Calculated properties

We ran PBEsol + harmonic transition-state theory on rescaled r2SCAN geometries and vibrations on interstitial O diffusion in TiSi$_{2}$ [Cmcm] (fastest direction: [001]) (remark: not checked against measurements; most of the impurity would be trapped at vacancies, so a measured diffusivity would be lower; reaching this path from the most stable site may cost more) and found that its log₁₀[D(100 °C)/(m² s⁻¹)] is -15.3, its log₁₀[D(400 °C)/(m² s⁻¹)] is -11.3, its log₁₀[D(800 °C)/(m² s⁻¹)] is -9.4, its diffusion E$_{a}$ (local Arrhenius slope, 400 °C) is 0.67 eV and its log₁₀[D₀/(m² s⁻¹)] at 400 °C is -6.3. We ran PBEsol + harmonic transition-state theory on rescaled r2SCAN geometries and vibrations on interstitial H diffusion in TiAl [P4/mmm] ([001] direction, where diffusion is slowest, tunnelling not included) (remark: not checked against measurements; run without spin, though r2SCAN would give the crystal moments) and found that its log₁₀[D(100 °C)/(m² s⁻¹)] is -17.4, its log₁₀[D(400 °C)/(m² s⁻¹)] is -12.1, its log₁₀[D(800 °C)/(m² s⁻¹)] is -9.6, its diffusion E$_{a}$ (local Arrhenius slope, 400 °C) is 0.88 eV and its log₁₀[D₀/(m² s⁻¹)] at 400 °C is -5.5. We ran RPBE + harmonic transition-state theory on rescaled r2SCAN geometries and vibrations on interstitial F diffusion in IrO$_{2}$ [P4$_{2}$/mnm] (slowest diffusion direction, parallel to the (001) plane) (remark: not checked against measurements; most of the impurity would be trapped at vacancies, so a measured diffusivity would be lower) and found that its log₁₀[D(100 °C)/(m² s⁻¹)] is -30.5, its log₁₀[D(400 °C)/(m² s⁻¹)] is -19.6, its log₁₀[D(800 °C)/(m² s⁻¹)] is -14.6, its diffusion E$_{a}$ (local Arrhenius slope, 400 °C) is 1.81 eV and its log₁₀[D₀/(m² s⁻¹)] at 400 °C is -6.1. We ran r2SCAN + harmonic transition-state theory on interstitial S diffusion in Ir [Fm$\bar{3}$m] (remark: not checked against measurements; the small cell strains the interstitial, raising its energy; the small cell strains the saddle, raising its energy; most of the impurity would be trapped at vacancies, so a measured diffusivity would be lower) and found that its log₁₀[D(100 °C)/(m² s⁻¹)] is -31.6, its log₁₀[D(400 °C)/(m² s⁻¹)] is -20.3, its log₁₀[D(800 °C)/(m² s⁻¹)] is -15.0, its diffusion E$_{a}$ (local Arrhenius slope, 400 °C) is 1.88 eV and its log₁₀[D₀/(m² s⁻¹)] at 400 °C is -6.2. When interstitial C diffusion in Ni$_{2}$Al$_{3}$ [P$\bar{3}$m1] (along the fastest diffusion direction, in the (001) plane) is calculated with r2SCAN + harmonic transition-state theory (remark: not checked against measurements), the log₁₀[D(100 °C)/(m² s⁻¹)] is -13.4, the log₁₀[D(400 °C)/(m² s⁻¹)] is -10.3, the log₁₀[D(800 °C)/(m² s⁻¹)] is -8.8, the diffusion E$_{a}$ (local Arrhenius slope, 400 °C) is 0.52 eV and the log₁₀[D₀/(m² s⁻¹)] at 400 °C is -6.4. When interstitial H diffusion in W [Im$\bar{3}$m] (without tunneling correction) is calculated with RPBE + harmonic transition-state theory on rescaled r2SCAN geometries and vibrations (remark: the same calculation in r2SCAN missed its lab check on activation energies), the log₁₀[D(100 °C)/(m² s⁻¹)] is -9.4, the log₁₀[D(400 °C)/(m² s⁻¹)] is -8.2, the log₁₀[D(800 °C)/(m² s⁻¹)] is -7.6, the diffusion E$_{a}$ (local Arrhenius slope, 400 °C) is 0.20 eV and the log₁₀[D₀/(m² s⁻¹)] at 400 °C is -6.7. When one additional H atom incorporated in an amorphous Ni$_{50}$Zr$_{50}$ matrix (neglecting quantum-mechanical tunneling, mean for the set of cells) is calculated with RPBE + harmonic transition-state theory on rescaled r2SCAN geometries and vibrations (remark: the same calculation in r2SCAN missed its lab check on diffusion barriers; the glass itself settled at a site, which makes this unsure; for H in metallic glasses such barriers are mostly above the measured ones; a learned potential made the glass; may be off by several orders of magnitude), the common logarithm of the diffusion coefficient D (m² s⁻¹) at 25 °C is -17.5, the common logarithm of the diffusion coefficient D (m² s⁻¹) at 100 °C is -15.3 and the common logarithm of the diffusion coefficient D (m² s⁻¹) at 400 °C is -11.3. We ran r2SCAN+rVV10 + harmonic transition-state theory on rescaled r2SCAN geometries and vibrations on interstitial H diffusion in CuAl$_{2}$ [I4/mcm] (tunneling neglected, along the fastest direction [001]) (remark: not checked against measurements; in at least one functional the barrier is too small to resolve; rough, as the barrier is comparable to kT) and found that its log₁₀[D(100 °C)/(m² s⁻¹)] is -7.3, its log₁₀[D(400 °C)/(m² s⁻¹)] is -7.4, its log₁₀[D(800 °C)/(m² s⁻¹)] is -7.3, its diffusion E$_{a}$ (local Arrhenius slope, 400 °C) is 0.00 eV and its log₁₀[D₀/(m² s⁻¹)] at 400 °C is -7.3.